Computed values

Within DFT-r2SCAN, Pd7GeSb2 (space group No. 139) is found to have an electronic density of states at the Fermi level N(E_F) of 0.23 per eV per atom.

Within DFT-r2SCAN, Ru7Ti4Sb6 (space group No. 229) is found to have an electronic density of states at the Fermi level N(E_F) of 0.62 per eV per atom.

Within DFT-r2SCAN, Pd2Ag2AuIn2 (space group C2/m) is found to have an electronic density of states at the Fermi level N(E_F) of 0.30 per eV per atom.

ZrPtSi3 (space group P2/m) was studied in DFT-r2SCAN, where its electronic density of states at the Fermi level N(E_F) equals 0.24 per eV per atom.

Within DFT-r2SCAN, Ca3Mg2Ag6 (space group Im-3m) is found to have an electronic density of states at the Fermi level N(E_F) of 0.41 per eV per atom.

LaCoRhSi2 (space group I-4m2) was studied in DFT-r2SCAN, where its electronic density of states at the Fermi level N(E_F) equals 0.54 per eV per atom.

ZnY6S4 (space group No. 63) was studied in DFT-r2SCAN, where its electronic density of states at the Fermi level N(E_F) equals 0.56 per eV per atom.

SnY2C (space group No. 166) was studied in DFT-r2SCAN, where its electronic density of states at the Fermi level N(E_F) equals 0.27 per eV per atom.

AuPt2Mg8 (space group No. 12) was studied in DFT-r2SCAN, where its electronic density of states at the Fermi level N(E_F) equals 0.34 per eV per atom.

Within DFT-r2SCAN, Zn4Au3MgBa2 (space group No. 115) is found to have an electronic density of states at the Fermi level N(E_F) of 0.45 per eV per atom.

MgLa2Si2 (space group No. 127) was studied in DFT-r2SCAN, where its electronic density of states at the Fermi level N(E_F) equals 0.37 per eV per atom.

Re2LuBa4O12 (space group No. 166) was studied in DFT-r2SCAN, where its electronic density of states at the Fermi level N(E_F) equals 0.27 per eV per atom.

Within DFT-r2SCAN, Pt6NiLa2B (space group No. 166) is found to have an electronic density of states at the Fermi level N(E_F) of 0.39 per eV per atom.

GaRu3Sc2 (space group No. 166) was studied in DFT-r2SCAN, where its electronic density of states at the Fermi level N(E_F) equals 0.62 per eV per atom.

Within DFT-r2SCAN, NiHoSb2 (space group No. 129) is found to have an electronic density of states at the Fermi level N(E_F) of 0.53 per eV per atom.

Within DFT-r2SCAN, RhFe4Y2B4 (space group No. 69) is found to have an electronic density of states at the Fermi level N(E_F) of 0.38 per eV per atom.